Calculated properties

formula & space group & system & experiment & method & remark & net magnetic moment μ [μB per atom] \\
\hline
Ni5PdCu2 & I4/mmm & - & - & HSE06 & - & 0.6 \\
AlNiP & P6_3/mmc & lattice fixed to that of MgNiP & - & BLYP & - & 0.0 \\
CoNi2Pd & R-3m & - & - & PBEsol & - & 0.8 \\
MnCoNi2Te8 & C2/m & - & - & rVV10 & not the ground state & 0.2 \\
rhombohedral lanthanum iron oxide & - & under biaxial strain of +2.4% in the (0001) plane & unstrained LaFeO3 (orthorhombic perovskite, Pnma): saturation moment per atom = 0.0088 μB (single crystal, in a saturating field, weak ferromagnetic moment of canted antiferromagnet) & LDA & - & 0.7 \\
ScMnAsO & P4/nmm & under biaxial strain of +0.5% in the (001) plane & - & r2SCAN+rVV10 & - & 0.9 \\
EuOH & R-3m & under biaxial strain of -3% in the (0001) plane & - & PBEsol & - & 2.0 \\
L12-ordered Pt3Ni & - & - & - & LDA & doubtful & 0.3 \\
Mn5Ga & Cmmm & - & - & PBEsol & - & 0.6 \\
MnFeSi8 & Cmmm & - & - & r²SCAN & doubtful & 0.2 \\
CuHfO3 & R3c & - & - & PBEsol+SOC & - & 0.2 \\
Fe2Sb2O7 & C2/m & - & - & PBEsol+SOC & not the ground state & 0.7 \\